Calculated properties

transition-state theory on r2SCAN+rVV10 run on amorphous Si3N4 with 4.3 NH2 and 4.3 NH per nm², reaction Ru(tmm)(CO)3 → Ru(tmm)(CO)2* + CO (Ru(tmm)(CO)3 = tricarbonyl(trimethylenemethane)ruthenium) at a full inhibitor layer of butanoic acid (bound by nPrCOOH + NH2* → C4H7O2* + NH3; 4.3 per nm²), 1.16 nm² cell, gas at 10 Pa (remark: not checked against measurements; from a constrained structure, not a true saddle; its edge-sharing tetrahedra may be unusually reactive; one patch of a glass that a learned potential made; the slab has a lower form; with estimated vibrations) finished: log10 of the prefactor of the reaction from the adsorbed state in s⁻¹ (250 °C) = 13.5, log10 of the rate constant of the reaction from the adsorbed state in s⁻¹ (250 °C) = -20.4
scalar-relativistic ωB97M-V run on S–Au pair (neutral atoms, isolated), most stable electronic state found, E = 0 for the dissociated atoms (remark: not checked against measurements) finished: interaction energy (0.7 Å apart) = 590.6 eV, interaction energy (0.8 Å apart) = 357.6 eV, interaction energy (0.9 Å apart) = 217.5 eV, interaction energy (1 Å apart) = 133.6 eV, interaction energy (1.1 Å apart) = 82.79 eV, interaction energy (1.2 Å apart) = 51.51 eV
harmonic transition-state theory on r2SCAN+rVV10//rev-vdW-DF2 run on C6* (chain) → CCCC* + C2* on Mo(110), chain-C6: a chain of bare carbon atoms (remark: the same calculation in rev-vdW-DF2 missed its lab check on barriers) finished: log10 of the forward rate constant in s⁻¹ (200 °C) = 6.5, log10 of the forward rate constant in s⁻¹ (300 °C) = 7.7, log10 of the forward rate constant in s⁻¹ (400 °C) = 8.6, log10 of the backward rate constant in s⁻¹ (300 °C, per site at unit coverages) = -0.9
HSE06 on r2SCAN+rVV10 geometries run on substitutional Si_Zr defect at the (100) 180° domain wall of Pca2_1 ZrO2, tetragonal motif maintained across the boundary, polar layers not offset, defect with charge 0 at (0, 0, 0) in the paraelectric parent cell, 51 Å² of boundary per defect (remark: not checked against measurements; the defect partly reverses its neighbours; the two domains differ here, though by symmetry they shouldn't) finished: size of its energy difference between the two domains = 0.374 eV